First-principles data

| formula | system | functional | remark | result |
|---|---|---|---|---|
| model 2 of the amorphous SiO2/amorphous InGaZnO4 heterostructure | model's 7 Zn atoms bonded to five O in the amorphous InGaZnO4 in a stack | PBEsol on HSE06 geometries | atoms' shifts narrowly missed their lab check; one small model of the interface | mean initial-state Zn 2p binding-energy shift (relative to the mean line inside the amorphous InGaZnO4) -0.18 eV; lowest initial-state Zn 2p binding-energy shift (relative to the mean line inside the amorphous InGaZnO4) -0.47 eV; highest initial-state Zn 2p binding-energy shift (relative to the mean line inside the amorphous InGaZnO4) 0.07 eV |
| amorphous HfO2 on an amorphous InGa3Zn2O8 substrate | model's 15 Zn atoms bonded to four O in the amorphous InGa3Zn2O8 in a stack | PBEsol on HSE06 geometries | atoms' shifts narrowly missed their lab check; one small model of the interface | mean initial-state Zn 2p binding-energy shift (relative to the mean line inside the amorphous InGa3Zn2O8) -0.05 eV; lowest initial-state Zn 2p binding-energy shift (relative to the mean line inside the amorphous InGa3Zn2O8) -0.61 eV; highest initial-state Zn 2p binding-energy shift (relative to the mean line inside the amorphous InGa3Zn2O8) 0.45 eV |